With r2SCAN+rVV10, we obtain for a film of GST (0001) (P3̄m1) on indium phosphide (111)A (F4̄3m), coincidence cell 2 a work per unit area to separate the interface into two free surfaces of 0.404 J/m^2, a shortest distance across the interface of 3.17 angstrom and an interface dipole of -0.387 eV.
Calculations on a film of InGaAs₂ (112) (P4̄m2) [zincblende (110)] on copper tantalum selenide (110) (P4̄3m) with r2SCAN+rVV10 yield a work per unit area to separate the interface into two free surfaces of 0.769 J/m^2, a shortest distance across the interface of 2.30 angstrom and an interface dipole of 0.101 eV.
With r2SCAN+rVV10, we obtain for a film of RbErO₂ (101̄1) (R3̄m) on barium titanate (110) (P4mm) a work per unit area to separate the interface into two free surfaces of 1.13 J/m^2, a shortest distance across the interface of 1.87 angstrom and an interface dipole of -3.54 eV.
Calculations on a film of terbium nitride (100) (Fm3̄m) on gallium arsenide (100) (F4̄3m) with r2SCAN+rVV10 yield a work per unit area to separate the interface into two free surfaces of 1.21 J/m^2, a shortest distance across the interface of 1.95 angstrom and an interface dipole of -1.68 eV.